First-principles data

HSE06 run on SnWMoS₆, neutral V_S center (next to 1 Sn and 2 W) in a sheet, supercell size: 27 atoms finished: CBM depth below vacuum = 4.83 eV
HSE06 run on tetragonal Mg₅ZnO₆ in No. 115, (110) surface plane, film 11.9 angstroms in thickness finished: CBM depth below vacuum = 2.59 eV
r²SCAN+D3(BJ)-ATM run on orthorhombic Sr₂La₂O₅ in No. 64, (001) surface plane, film 10.2 angstroms in thickness finished: CBM depth below vacuum = 1.01 eV
HSEsol run on Bi₂O₂BrI, 2D sheet (remark: doubtful) finished: CBM depth below vacuum = 4.90 eV
HSEsol run on monoclinic MgCdHgTe₃ in No. 8, (010) surface plane, film 9.2 angstroms in thickness finished: CBM depth below vacuum = 3.75 eV
r2SCAN run on K4HgP2 in R-3m, (11-20) surface, 14.0 Å film finished: CBM depth below vacuum = 1.98 eV
r²SCAN+D3(BJ)-ATM run on monoclinic In₂Ga₄Te₃S₃ in No. 8, 2D sheet, 2-layer-thick film (remark: doubtful) finished: CBM depth below vacuum = 4.51 eV
HSE06 run on trigonal ordered Si₀.₅Sn₀.₅ in No. 164, (101̄0) surface plane, 11.0-Å-thick slab passivated with hydrogen finished: CBM depth below vacuum = 3.47 eV
BEEF-vdW run on tetragonal ordered Mg₀.₂Zn₀.₈Se in No. 82, (100) surface plane, film 13.5 angstroms in thickness finished: CBM depth below vacuum = 4.75 eV
r²SCAN+rVV10 run on monoclinic Li₂Ba₂ZrS₅ in No. 12, (010) surface plane, film 8.0 angstroms in thickness finished: CBM depth below vacuum = 2.67 eV
optB86b-vdW run on monoclinic LiTlCl₄ in No. 12, 2D sheet, 2-layer-thick film finished: CBM depth below vacuum = 5.82 eV
r2SCAN run on MgCdSe2 in Cm, (010) surface, 4.3 Å film finished: CBM depth below vacuum = 3.44 eV
LAK run on RuSeTe in P213, (001) surface, 9.2 Å film finished: CBM depth below vacuum = 4.19 eV
LDA run on tetragonal zircon BiVO4 in I41/amd, (100) surface, 7.3 Å film finished: CBM depth below vacuum = 4.63 eV
vdW-DF-C09 run on orthorhombic LiCaBi in No. 62, (100) surface plane, film 11.5 angstroms in thickness finished: CBM depth below vacuum = 2.45 eV
HSE06 run on rhombohedral SnGe₄Se₄Te in No. 160, (112̄0) surface plane, film 6.0 angstroms in thickness finished: CBM depth below vacuum = 4.09 eV